crystal, case, functional, remark, result
a-InGaZnO₄ at a low density of 5.24 g/cm³, "O atom (neighbours Ga at 1.85 Å (which has 4 O), Zn at 2.10 Å (4 O), In at 2.22 Å (5 O), In at 2.25 Å (5 O)), melt-quench model no. 7, without defects", HSE06 ΔSCF on r2SCAN geometries, not checked against measurements; a learned potential made the glass, ΔBE(O 1s) relative to the O mean in the defect-free film -0.07 eV
low-cristobalite SiO₂ (101) facet terminated by single silanols at 4.9/nm², "O atom (in Cl3H2HfO3Ti; bonded to H, Hf and Ti) of the adsorbed product of the step Hf-O-H* + TiCl4 → Hf-O-TiCl3* + HCl (earlier: HfCl4 binds at O-H and loses Cl as HCl, then H2O replaces the grafted group's Cl with OH, releasing HCl (three times)), surface concentration Γ = 0.61 nm⁻²", PBEsol ΔSCF on r2SCAN+rVV10 geometries, not checked against measurements; the product may have lower forms, XPS chemical shift of O 1s vs. O bonded to 2 H in H₂O(g) -1.68 eV